Calculated properties

1. Hf5 Si1 (space group R32): PET-OMat-S (machine-learned potential) min. optical phonon freq. at Γ (imag. as negative) 43.20 cm^-1